SnSi<sub>2</sub>O<sub>6</sub> (C2) (-1% uniaxial strain along [100]) was studied in GGA-PBE, where its a-axis length equals 9.269 Å, its lattice parameter b equals 4.971 Å, its c-axis lattice parameter equals 5.786 Å, its calculated density equals 3.374 g/cm^3, its ⟨d<sub>NN</sub>⟩ equals 1.669 Å and its d<sub>min</sub>(Sn–first shell) equals 1.952 Å.
Ag2Al2SeS3 (C2) (-1.5% biaxial strain in the (001) plane) was studied in GGA-PBEsol, where its a-axis length equals 11.79 Å, its lattice parameter b equals 5.572 Å, its c-axis lattice parameter equals 5.827 Å, its calculated density equals 4.358 g/cm^3, its ⟨d<sub>NN</sub>⟩ equals 2.331 Å and its d<sub>min</sub>(Ag–first shell) equals 2.495 Å.
SnZrHfS<sub>6</sub> (P3m1) (-1% biaxial strain in the (0001) plane) was studied in PBE+D3(BJ), where its a-axis length equals 3.597 Å, its c-axis lattice parameter equals 17.34 Å, its calculated density equals 4.965 g/cm^3, its ⟨d<sub>NN</sub>⟩ equals 2.549 Å, its d<sub>min</sub>(Zr–first shell) equals 2.547 Å and its longest Zr–X distance (X = first-shell neighbor) equals 2.548 Å.
Ge<sub>3</sub>Si<sub>5</sub> (Cm) (+1.5% biaxial strain in the (100) plane) was studied in r2SCAN meta-GGA, where its a-axis length equals 14.06 Å, its lattice parameter b equals 3.962 Å, its c-axis lattice parameter equals 6.486 Å, its calculated density equals 3.319 g/cm^3, its ⟨d<sub>NN</sub>⟩ equals 2.378 Å and its d<sub>min</sub>(Si–first shell) equals 2.347 Å.
Within DFT-LDA, TiMg<sub>2</sub>GeO<sub>6</sub> (R3) (-0.5% uniaxial strain along [0001]) is found to have an a-axis length of 4.978 Å, a c-axis lattice parameter of 13.54 Å, a calculated density of 4.544 g/cm^3, a ⟨d<sub>NN</sub>⟩ of 1.888 Å, a d<sub>min</sub>(Mg–first shell) of 2.013 Å and a longest Mg–X distance (X = first-shell neighbor) of 2.142 Å.
SiGe (Pmma) (-0.8% uniaxial strain along [001]) was studied in GGA-PBEsol, where its a-axis length equals 3.935 Å, its lattice parameter b equals 3.944 Å, its c-axis lattice parameter equals 5.507 Å, its calculated density equals 3.913 g/cm^3, its ⟨d<sub>NN</sub>⟩ equals 2.385 Å and its d<sub>min</sub>(Ge–first shell) equals 2.404 Å.
WHfCSi (R3m) (-0.8% biaxial strain in the (0001) plane) was studied in r2SCAN meta-GGA, where its a-axis length equals 3.218 Å, its c-axis lattice parameter equals 18.92 Å, its calculated density equals 11.82 g/cm^3, its ⟨d<sub>NN</sub>⟩ equals 2.285 Å, its d<sub>min</sub>(W–first shell) equals 2.153 Å and its longest W–X distance (X = first-shell neighbor) equals 2.153 Å.
Within r2SCAN meta-GGA, GaAlB<sub>4</sub>N<sub>6</sub> (Pm) is found to have an a-axis length of 4.780 Å, a lattice parameter b of 2.765 Å, a c-axis lattice parameter of 6.830 Å, a calculated density of 4.120 g/cm^3, a ⟨d<sub>NN</sub>⟩ of 1.593 Å and a β (conventional cell) of 90.08 °.